Calculated properties

Compound, Symmetry, System, Theory, Result, lab value
Zn(OH)2, P-3m1, -, rev-vdW-DF2, density 4.03 g cm⁻³; formation energy with respect to competing phases 52 meV/atom, "density = 4 g/cm³ (CdI2 type (C6), high-pressure form, powder, synthesised above 120 kbar at 400 C)"
Tl2P2S6, Immm, -, optB86b-vdW, density 4.54 g cm⁻³; formation energy with respect to competing phases -40 meV/atom, -
lutetium aluminum nitride LuAlN2, P3m1, -, r²SCAN+rVV10, density 7.78 g cm⁻³; atomization energy per atom 6.12 eV atom⁻¹, -
magnesium sulfide MgS2, Pnnm, -, DFT (r2SCAN), density 2.51 g cm⁻³; formation energy with respect to competing phases 43 meV/atom, -
YAl, Pm-3m, -, DFT (r2SCAN), density 4.12 g cm⁻³; formation energy with respect to competing phases 41 meV/atom; atomization energy per atom 4.29 eV atom⁻¹; DOS at E_F 0.32 per eV per atom, YAl (Cmcm): density = 3.921 g/cm³ (X-ray density)
iron nickel phosphide FeNiP4, P2_1, -, DFT (r2SCAN), density 5.00 g cm⁻³; atomization energy per atom 4.22 eV atom⁻¹, -
NaPH2 (sodium phosphanide), P2_1/m, -, r²SCAN+rVV10, density 1.56 g cm⁻³; formation energy with respect to competing phases 17 meV/atom; atomization energy per atom 2.59 eV atom⁻¹, -
nickel gallium silicide NiGaSi, F-43m, -, DFT (r2SCAN), density 6.26 g cm⁻³; formation energy with respect to competing phases 23 meV/atom; atomization energy per atom 4.41 eV atom⁻¹; DOS at E_F 0.30 per eV per atom, -
ruthenium iridium boride RuIrB4, Pmm2, -, DFT (r2SCAN), density 10.10 g cm⁻³; formation energy with respect to competing phases 38 meV/atom; atomization energy per atom 6.57 eV atom⁻¹; DOS at E_F 0.38 per eV per atom, -
SrYbRh4, F-43m, -, DFT (r2SCAN), density 10.27 g cm⁻³; atomization energy per atom 4.69 eV atom⁻¹; DOS at E_F 1.873 per eV per atom, -
indium chromium sulfide InCrS3, R3c, -, r²SCAN+rVV10, density 4.55 g cm⁻³; formation energy with respect to competing phases 49 meV/atom; atomization energy per atom 3.99 eV atom⁻¹, -
MgPd2Sb, Fm-3m, -, DFT (r2SCAN), density 8.72 g cm⁻³; formation energy with respect to competing phases 31 meV/atom; atomization energy per atom 3.71 eV atom⁻¹; DOS at E_F 0.30 per eV per atom, -
palladium antimonide Pd3Sb, Cmcm, treated as non-magnetic, DFT (r2SCAN), density 11.14 g cm⁻³; DOS at E_F 0.524 per eV per atom, -
Na-Pd compound Na4Pd3, P6/mmm, -, DFT (r2SCAN), density 4.94 g cm⁻³; formation energy with respect to competing phases 19 meV/atom; atomization energy per atom 2.47 eV atom⁻¹; DOS at E_F 0.33 per eV per atom, -
PbF2 (plumbous fluoride), Amm2, -, DFT (r2SCAN), density 8.56 g cm⁻³; atomization energy per atom 4.07 eV atom⁻¹, "PbF2 (phase not stated): density = 8.24 g/cm³ (298 K), cohesive energy = 244.2 kcal/mol"
niobium palladium arsenide Nb6PdAs, Pm-3, -, DFT (PBEsol), density 9.17 g cm⁻³; DOS at E_F 1.68 per eV per atom, -